Simulation summary

compound  space group  system  theory  result  observed
TaCoNiAl  No. 216  1/1 superlattice  r²SCAN  density ρ 10.46 g/cc; average distance from each atom to its closest neighbor 2.560 Å; a 5.912 Å; mean bond length at the Co site for 8-fold coordination 2.560 Å; mean bond length at the Ni site for 8-fold coordination 2.560 Å  -
CoInSn  No. 125  2/2 superlattice  GGA-PBEsol  density ρ 9.025 g/cc; average distance from each atom to its closest neighbor 2.663 Å; a 6.255 Å; c-axis length 11.00 Å; mean bond length at the Sn site for 15-fold coordination 3.128 Å; mean bond length at the In site for 15-fold coordination 3.169 Å  -
ordered AgCdIn₀.₅Ga₀.₅  No. 6  -  r²SCAN  density ρ 8.666 g/cc; average distance from each atom to its closest neighbor 2.851 Å; a 5.536 Å; lattice constant b 3.078 Å; c-axis length 7.049 Å; β (conventional cell) 94.09 degrees  -
SnSb  Pmna  4 + 4 superlattice  r²SCAN  density ρ 7.029 g/cc; average distance from each atom to its closest neighbor 3.079 Å; mean bond length at the Sn site for 6-fold coordination 3.114 Å; mean bond length at the Sb site for 6-fold coordination 3.133 Å  SnSb (phase not stated): density = 6.94 g/cm³
HgCN₂  No. 166  -  HSE  density ρ 7.072 g/cc; average distance from each atom to its closest neighbor 1.527 Å; a 3.677 Å; c-axis length 14.47 Å; mean bond length at the Hg site for 6-fold coordination 2.432 Å  -
MoCoRhGa  No. 123  2/2 superlattice  GGA-PBEsol  density ρ 10.39 g/cc; average distance from each atom to its closest neighbor 2.572 Å; a 3.862 Å; c-axis length 14.04 Å; mean bond length at the Rh site for 12-fold coordination 2.705 Å; mean bond length at the Co site for 12-fold coordination 2.597 Å  -
ZrTiNi2Pd2  Cmm2  2 + 2 superlattice  r²SCAN  density ρ 8.736 g/cc; average distance from each atom to its closest neighbor 2.592 Å; a 4.658 Å; lattice constant b 8.364 Å; c-axis length 9.159 Å; mean bond length at the Ni site for 10-fold coordination 2.690 Å  -
ordered NaSr₀.₅Ca₀.₅Sb  No. 115  4/4 superlattice  HSE  density ρ 3.277 g/cc; average distance from each atom to its closest neighbor 3.244 Å; a 5.308 Å; c-axis length 30.02 Å; mean bond length at the Ca site for 4-fold coordination 3.218 Å; mean bond length at the Sr site for 4-fold coordination 3.283 Å  -
Ta₅Mn  No. 65  -  r²SCAN  density ρ 15.79 g/cc; average distance from each atom to its closest neighbor 2.726 Å; a 4.617 Å; lattice constant b 13.59 Å; c-axis length 3.216 Å; mean bond length at the Ta site for 14-fold coordination 2.990 Å  -
LaLuK2F8  P4/mmm  2 + 2 superlattice  GGA-PBEsol  density ρ 4.795 g/cc; average distance from each atom to its closest neighbor 2.395 Å; a 3.904 Å; c-axis length 24.73 Å; mean bond length at the La site for 8-fold coordination 2.385 Å; mean bond length at the Lu site for 8-fold coordination 2.302 Å  -
Mn2FeIr2CoGa2  P-4m2  -  r²SCAN  density ρ 11.73 g/cc; mean bond length at the Ga site for 8-fold coordination 2.583 Å  -
Cr6SnGe  P-6m2  1 + 1 superlattice  r²SCAN  density ρ 7.997 g/cc; average distance from each atom to its closest neighbor 2.459 Å; a 5.340 Å; c-axis length 4.231 Å; mean bond length at the Ge site for 12-fold coordination 2.689 Å; mean bond length at the Sn site for 12-fold coordination 2.704 Å  -
Y₃PSbAs  No. 59  2/2 superlattice  r²SCAN  density ρ 5.300 g/cc; average distance from each atom to its closest neighbor 2.888 Å; a 4.167 Å; lattice constant b 17.73 Å; c-axis length 8.386 Å; mean bond length at the Sb site for 6-fold coordination 3.037 Å  -
ordered NiZn₀.₅Hg₀.₅Ga  No. 47  1/1 superlattice  r²SCAN  density ρ 9.030 g/cc; average distance from each atom to its closest neighbor 2.478 Å; a 4.117 Å; lattice constant b 4.333 Å; c-axis length 5.389 Å; mean bond length at the Zn site for 10-fold coordination 2.703 Å  -
Ir2Sn2SeS  Pc  2 + 2 superlattice  HSE  density ρ 10.50 g/cc; average distance from each atom to its closest neighbor 2.459 Å; a 6.311 Å; lattice constant b 6.266 Å; c-axis length 6.335 Å; β (conventional cell) 112.3 degrees  -
Ag₂ScInS₄  No. 82  1/1 superlattice  HSE  density ρ 4.246 g/cc; average distance from each atom to its closest neighbor 2.488 Å; a 5.861 Å; c-axis length 11.47 Å; mean bond length at the In site for 4-fold coordination 2.468 Å; mean bond length at the Sc site for 4-fold coordination 2.454 Å  -